DFT results

r2SCAN+rVV10 predicts that Cl2 adsorbed on bare Pt(111) (coverage 0.94 per nm², reacted: split into 2 × Cl (on Pt), 1 Cl-Cl bond opened) has a nonlocal vdW term of the adsorption energy of -0.41 eV.